Task: estimate the DFT-HSE06 result for orthorhombic BaY₂O₄ (Pnma).
Answer: high-frequency relative permittivity 3.81, index of refraction 1.95, birefringence magnitude 0.025, below-bandgap Fresnel reflectance 0.104 and electronic contribution to the polarizability 12.6 Å³ per formula unit

Q: What does r²SCAN+U and PBEsol+U give for orthorhombic SrNi₂Fe(PO₄)₃ (Imma)?
A: The high-frequency relative permittivity is 3.61, the ionic dielectric constant is 5.22, the index of refraction is 1.90, the birefringence magnitude is 0.052, the below-bandgap Fresnel reflectance is 0.096 and the electronic contribution to the polarizability is 24.8 Å³ per formula unit.

Q: What does DFT-HSE06 give for orthorhombic MnPO₄ (Pnma)?
A: The high-frequency relative permittivity is 3.52, the index of refraction is 1.88, the birefringence magnitude is 0.149, the below-bandgap Fresnel reflectance is 0.093 and the electronic contribution to the polarizability is 7.54 Å³ per formula unit.
Experimentally, it has a refractive index of 1.92 (purpurite, single crystal, at 589 nm, greatest principal value) and a size of the birefringence of 0.07 (purpurite, at 589 nm).

Task: estimate the DFT-r2SCAN result for rhombohedral SrHfO₃ (R3̄c) (remark: has imaginary modes).
Answer: high-frequency relative permittivity 4.08, index of refraction 2.02, birefringence magnitude 0.027, below-bandgap Fresnel reflectance 0.114, electronic contribution to the polarizability 8.28 Å³ per formula unit and highest LO frequency of the IR-active modes 718 cm-1